compound; theory; remark; heat of reaction at 298 K (ΔH, negative if exothermic) [kJ mol⁻¹]
gas-phase reaction Al(tBu)3 + NH3 → Al(tBu)2(NH2) + isobutane; r2SCAN-D4//PBE0-D3(BJ); not checked against measurements; -135.1